DFT results

Task: estimate the MACE-MPA-0 (machine-learned potential) result for Nb4CN3 [Pm].
Answer: bulk modulus K 245 GPa

Task: estimate the LDA result for Zn2FeMnY4C2 [No. 139].
Answer: magnetic moment per atom 0.0 μB/atom

Q: What does PET-OMat-S (machine-learned potential) give for Mg2BaO3 [No. 71] (-0.8% (100) biaxial strain)?
A: The isotropic average of the lattice thermal conductivity tensor at 300 K is 8.262 W/m-K and the direction-averaged lattice contribution to the thermal conductivity at 300 K with every element isotopically pure is 8.411 W/m-K.

Task: estimate the PET-OMAD-S (machine-learned potential) result for Ba2GaAl [R3m] (remark: without LO-TO splitting).
Answer: highest Γ-point phonon frequency 286 cm^-1

Task: estimate the MACE-MPA-0+D3(BJ) (machine-learned potential) result for InYBr6 [No. 5].
Answer: bulk modulus K 11 GPa

Q: What does r2SCAN give for GaInK2H4 [No. 38] (remark: without LO-TO splitting)?
A: The highest Γ-point phonon frequency is 1622 cm^-1.

Q: What does rVV10 give for Pb2GeSSe5 [P3m1]?
A: The atomic volume is 25 Å3/atom.

Q: What does rigid-ion Morse (force field) give for ZnCa4O5 [No. 79] (shear strain of +5.4% between the [001] and [110] directions) (remark: without LO-TO splitting)?
A: The highest Γ-point phonon frequency is 564 cm^-1.

Q: What does EAM (force field) give for Ti2CuAg3 [P-6m2] (+0.75% biaxial strain in the (11-20) plane)?
A: The minimum optical phonon frequency ω_min at the Γ point (imaginary modes negative) is -40.44 cm^-1.

Task: estimate the PBEsol result for Mg5Cd2O7 [No. 160].
Answer: single-crystal elastic constant C13 74.30 GPa, single-crystal elastic constant C33 219.8 GPa, single-crystal elastic constant C44 26.23 GPa, Poisson's ratio (Voigt–Reuss–Hill average) 0.363, aggregate compressional wave velocity VP 6.133 km s⁻¹ and transverse acoustic velocity vT in polycrystalline form 2.843 km s⁻¹

Task: estimate the N12 result for Ni2TaSi2 [No. 139].
Answer: heat of formation -0.7 eV per atom

Q: What does HSE06 give for PtAu2Zn [I-4m2]?
A: The computed VBM–CBM gap is 0.0 eV.